Crystal, Symmetry, System, Theory, Result
Rh3Pt, I4/mmm, -, DFT-PBEsol, mean atomic volume 13.9 Å³/atom
triclinic ordered Hf1.5Zr1.5Pt2Ni, #2, 2:2 superlattice, DFT-r2SCAN, average DOS within approximately ±0.4 eV of the Fermi level 0.663 states/eV per atom